Simulation summary

[HSE06 hybrid DFT] trigonal barium metatitanate in P3m1: calculated energy gap = 3.41 eV [measured: BaTiO3 (P4mm): band gap 3.3 eV (n-type)]
[PBEsol+DMFT] Na2MnS2 in Ibam, on the lattice of Na2CoS2: calculated energy gap = 2.73 eV
[HSE06 hybrid DFT] trigonal Al₂C₂Nb₃W in P3m1: calculated energy gap = 0.00 eV
[WC] rhombohedral Cu₂Pd₄SiY in R3̄m, under biaxial strain of +1.5% in the (0001) plane, other dimensions fixed: calculated energy gap = 0.00 eV